First-principles data

compound; space group; system; method; remark; result
gaseous trifluoroiodomethane (CF3I); -; "F atom (bonded to C; one of 3 alike), isolated molecular species"; all-electron r2SCAN ΔSCF on r2SCAN+rVV10 geometries; -; F 1s binding energy shift relative to F bonded to H in gas-phase HF 0.29 eV
niobium cluster (n = 3) on a monolayer WS2 support; -; lowest-energy geometry found, no chemical reaction with the support; rev-vdW-DF2; "the same calculation in r2SCAN+rVV10 missed its lab check; the intact adatom is only metastable; a cluster changed between flat and heaped in this method"; "−E_form per atom of the adsorbed cluster, relative to isolated adatoms (positive = stable) 2.02 eV; detachment energy of one atom to an isolated adatom 3.31 eV"
a free-standing (010) film of 6 cation layers cut from polar orthorhombic (Pca21) HfO2; -; polar axis c, 2×1 cell, bare, doped with 1 Al for Hf and 1 interstitial H per 53 Å² cell, dopants in the outermost cation layer at the face with the higher vacuum level before doping; r2SCAN+rVV10; not checked against measurements; "mean Δ bond vector, doped vs undoped, cation layer 1 from the face with the higher undoped vacuum level 0.25 Å; mean Δ bond vector, doped vs undoped, cation layer 2 from the face with the higher undoped vacuum level 0.13 Å; mean Δ bond vector, doped vs undoped, cation layer 3 from the face with the higher undoped vacuum level 0.04 Å; mean Δ bond vector, doped vs undoped, cation layer 4 from the face with the higher undoped vacuum level 0.01 Å; mean Δ bond vector, doped vs undoped, cation layer 5 from the face with the higher undoped vacuum level 0.01 Å; mean Δ bond vector, doped vs undoped, cation layer 6 from the face with the higher undoped vacuum level 0.00 Å"
a-InZnO (In:Zn = 5:1); -; "O atom (bonded to 3 In; 3.79 Å from the defect) at an O vacancy with one H 3.7 Å away (charge -1; as H on metal; the missing O was bonded to 3 In; the metals nearest to the vacant site are In at 1.9 Å, In at 2.0 Å, In at 2.4 Å, In at 2.7 Å and Zn at 4.0 Å)"; HSE06 on r2SCAN geometries; "such values missed their lab check; a learned potential made the glass; the structure isn't a minimum in HSE06; it may ionize in a larger cell; metals trap two of the electrons, and in HSE06 such forms are almost never as stable as charge +1"; C_Q(¹⁷O) 7.63 MHz
clean Ge(001)-2×1; -; "reaction SnCl2(g) → SnCl2* (addition to dangling bonds; the Sn atom bridges the two sites) at neighbouring atoms of two dimers in one row (bare Ge and bare Ge), 2.56 nm² cell"; rev-vdW-DF2//r2SCAN+rVV10; "not checked against measurements; one of the step's bonds has already formed"; energy of adsorption before reaction, with negative values for bound states -1.81 eV
O-site F dopant in amorphous InGaZnO (In/Ga/Zn = 2/1/3); -; -; DFT-HSE06; "a learned potential made the glass; not checked against measurements; a lower hop is often missed; one hop doesn't show how mobile it is"; σ(E_a) over sites, lowest single hop of F, q = +1 0.79 eV
TiTaN2; I41/amd; V_Ti–F complex; PBEsol on rescaled r2SCAN geometries; "not checked against measurements; the real crystal is probably full of vacancies, unlike this ideal one"; "log10 of the vacancy-to-host-atom ratio at which half of the fluorine is trapped at 100 °C -27.1; log10 of the vacancy-to-host-atom ratio at which half of the fluorine is trapped at 400 °C -15.2; log10 of the vacancy-to-host-atom ratio at which half of the fluorine is trapped at 800 °C -9.7"
Mo(PF3)6_ads → Mo(PF3)5_ads + PF3_ads on the Mo(110) slab (areal density of preadsorbed PF3 = 1.7 nm⁻²); -; slab cell with a surface area of 1.75 nm²; RPBE//rev-vdW-DF2; "a lower path, on which other bonds change too, may exist; only an estimate, as no saddle converged; the reactant is unbound in this method, so this means little"; transition-state energy relative to the adsorbed reactant 2.47 eV
α-cristobalite SiO2(101) with 4.9 single silanols per nm²; -; "Cl atom (in a molecule with no bond to the surface; bonded to Hf; one of 2 alike) of intact adsorbed HfCp2Cl2, coverage 0.61 per nm²"; HSE06 ΔSCF on r2SCAN+rVV10 geometries; not checked against measurements; core-level Cl 2p3/2 binding-energy shift (relative to Cl bonded to Hf in gaseous HfCp2Cl2) 0.07 eV
amorphous In-Zn oxide (In:Zn = 1:5); -; "In atom (bonded to 6 O; 3.59 Å from the defect) at an O vacancy (charge 0; the missing O was bonded to 4 Zn; nearest metals Zn at 1.6 Å, Zn at 1.7 Å, Zn at 1.8 Å, Zn at 2.5 Å and In at 3.0 Å)"; DFT-r2SCAN; "not checked against measurements; a learned potential made the glass; it may ionize in a larger cell; with the core hole its sign may differ"; "initial-state In 1s core-level shift (CLS) from the mean In binding energy in the defect-free film -0.25 eV; defect-induced initial-state shift in the In 1s binding energy of the same atom 0.03 eV"
4H-silicon carbide; P63mc; Sc_Si–V_C pair, polytype 4H, defect charge +1, positions: C (4-fold Si coordination, 1.88-1.90 Å) and Si (4-fold C coordination, 1.88-1.89 Å); DFT-r2SCAN; such values missed their lab check; "ΔE_B(C 1s) relative to the perfect crystal (initial state, mean of 3 atoms 2.6 Å from the defect centre) -0.46 eV; initial-state C 1s BE shift vs. pristine bulk (one atom, 2.8 Å from defect center) 1.04 eV; initial-state C 1s BE shift vs. pristine bulk (one atom, 3.1 Å from defect center) 0.82 eV; initial-state C 1s core-level binding energy shift relative to the pristine crystal, averaged over 2 atoms at 3.2 Å from the defect center (lower value of 2 inequivalent site types at that distance) 0.75 eV; initial-state chemical shift of the carbon 1s binding energy, referenced to the perfect lattice, for the atom with the higher value of 2 distinct kinds lying 3.2 Å from the centre of the defect 0.83 eV; ΔE_B(C 1s) relative to the perfect crystal (initial state, mean of 2 atoms 3.8 Å from the defect centre) 0.68 eV"
amorphous InGaZnO4 (cooled at 3 K/ps); -; "Zn atom (bonded to 4 O; 2.15 Å from the defect) at an O vacancy (charge +2; the missing O was bonded to 2 In and 2 Zn; nearest metals Zn at 2.1 Å, In at 2.2 Å, In at 2.3 Å, Zn at 2.5 Å and Ga at 2.7 Å)"; DFT-r2SCAN; "not checked against measurements; a learned potential made the glass; includes a lasting rearrangement of the glass; without the cell's charged background, about 0.2 eV higher per unit of positive charge; with the core hole its sign may differ"; "initial-state Zn 1s core-level shift (CLS) from the mean Zn binding energy in the defect-free film 0.07 eV; defect-induced initial-state shift in the Zn 1s binding energy of the same atom -0.07 eV"
reaction W(C6H6)* + O* → W(cyclo[CCHCHCHCHCH])* + OH* on W(110); -; -; harmonic transition-state theory on RPBE//rev-vdW-DF2; "an adsorbate's ring lies on the surface, and has nearly left its metal; the barrier may be far too high, as the path may not begin at the reactant's lowest pose"; "log10 of the forward rate constant in s⁻¹ at 200 °C, per site at unit coverages -2.1; log10 of the forward rate constant in s⁻¹ at 300 °C, per site at unit coverages 0.7; log10 of the forward rate constant in s⁻¹ at 400 °C, per site at unit coverages 2.6; log10 of the backward rate constant in site⁻¹ s⁻¹ at 300 °C and unit coverages 7.1"
surface reaction Ru(CH3CH(CH2)CH3)Cl3(ads) + H(ads) → RuCl3(ads) + CH3CH(CH3)CH3(ads) on Al/Ru-terminated RuAl(110); -; -; optB88-vdW//rev-vdW-DF2; this method puts whole depositions too far uphill; surface reaction energy ΔE, each adsorbate in its own cell 0.46 eV
β-Si3N4(0001) with 6.0 OH and 6.0 NH per nm²; -; etch step (*N)2(*NH)Si(OH) + HF(g) + NH3(g) → (*N)2(*NH)SiF + H2O(g) + NH3(g) (HF replacing OH, with NH3 as the proton's relay), 1.50 nm² cell; HSE06-D3(BJ)//r2SCAN+rVV10; "r2SCAN+rVV10 missed its lab check on barriers; a higher saddle may lie on the way; a lower path may exist; the saddle covers only a later part of the step; the surface is metastable, as it has a lower form"; E(TS) − E(separated reactants) 0.11 eV
wurtzite aluminum nitride; -; Pd_Al defect, charge +2, spin 1/2, about Cs symmetry, nucleus: N with 3 Al at 1.96 Å and 1 Pd at 2.00 Å, 2.0 Å from the atom with the most spin; DD-PBE0 on HSE06 geometries; -; "a_iso(¹⁴N) 1.07 MHz; ¹⁴N dipolar HFCC A_dip (A∥ = A_iso + 2A_dip) 2.23 MHz; quadrupolar coupling constant C_Q for nitrogen-14 5.48 MHz; spin-up minus spin-down electron count in the atom's Voronoi cell 0.003 electrons"
shorted MIM capacitor with a wurtzite Al0.86Sc0.14N(0001) dielectric and Rh(111) electrodes; -; d = 8 cation planes, chain-ordered alloy, fcc Rh electrode strained to the film, abrupt interfaces, one domain, interface at the tip of the polarization; r2SCAN+rVV10; not checked against measurements; "interfacial separation (outermost film cations to first electrode plane) 2.31 Å; electrode rumpling (first atomic layer) 0.36 Å; total Bader charge in the interface-side half of the electrode slab -5.59 e/nm²; mean Bader charge on the outermost nitrogen atoms of the film -2.28 e; greatest out-of-plane protrusion of the film's N atoms past its interfacial cation layer -0.31 Å"
ligand substitution in aqueous medium ([Ru(OH)4(H2O)2] + C2H8O7P2 ⇄ [Ru(C2H5O7P2)(OH)(H2O)2] + 3 H2O); -; ligand, in any protonation state: 1-hydroxyethane-1,1-diphosphonate; r2SCAN-D4/SMD//B3LYP-D4 with no outer waters; not checked against measurements, and ωB97M-V/SMD's mean absolute error on binding constants is 9.3 log units; base-10 logarithm of the equilibrium constant at 25 °C 17.5
Aurivillius-phase SBT; Cmc21; Zn_Bi defect; DFT-r2SCAN; -; "Bader charge on Zn for defect charge state q = +3 1.34 e; Bader charge on Zn for defect charge state q = +2 1.37 e; Bader charge on Zn for defect charge state q = -1 1.35 e"
CHCHCHCHCCH2C(ads) on Ir(100); -; -; rev-vdW-DF2; -; "shortest C–Ir bond length between adsorbate and surface 1.93 Å; shortest H–Ir bond length between adsorbate and surface 1.75 Å; maximum C-C bond length within the adsorbate 1.53 Å; carbon–hydrogen bond length in the adsorbate 1.26 Å"
VN (vanadium mononitride); P-6m2; La diffusing by the vacancy mechanism, on the V sublattice, in a pair with one V vacancy; optB86b-vdW on r2SCAN geometries; "not checked against measurements; a structure wasn't relaxed in its final electronic state; activation energies built on it missed their lab check"; "migration energy in the (001) plane 3.55 eV; upper bound on the migration barrier for three-dimensional diffusion 3.90 eV; E_saddle,max (solute hops) − E_min (solute–vacancy pair) 1.01 eV"
SiH2CH3(ads) on (Ni,Si)-terminated NiSi(111) with CH3(ads) already present at 5.2 nm⁻²; -; slab cell with a surface area of 1.16 nm²; rev-vdW-DF2; -; "Bader net charge Q_ads -0.01 e; adsorption-induced work function change -0.16 eV; maximum harmonic vibrational wavenumber of the adsorbate 3038 cm-1"
wurtzite zinc(II) oxide; P63mc; Al_Zn–Cu_Zn pair, charge +1, spin 1/2, about Cs symmetry, nucleus: Cu with 4 O at 1.92 to 2.18 Å, part of the defect and with the most spin; DFT-HSE06; not checked against measurements; "copper-63 quadrupolar coupling constant 126 MHz; asymmetry of the EFG tensor 0.22"
elementary reaction MoO2* → MoO* + O* on Si-terminated MoSi2(112) (tetragonal phase) at a preadsorbed Si coverage of 16.9 nm⁻²; -; slab cell with a surface area of 1.24 nm²; optB88-vdW//rev-vdW-DF2; "the same calculation in rev-vdW-DF2 missed its lab check on clean surfaces' barriers; the layer has a lower arrangement that the search missed; the barrier may be far too high, as the path may not begin at the reactant's lowest pose; the saddle has no imaginary mode on a rigid slab; the surface itself rearranges; counts from the reactant's rearranged layer; the clean surface was searched harder than the layer"; difference in gas-referenced transition-state energy between the covered and clean surfaces (covered − clean) -1.05 eV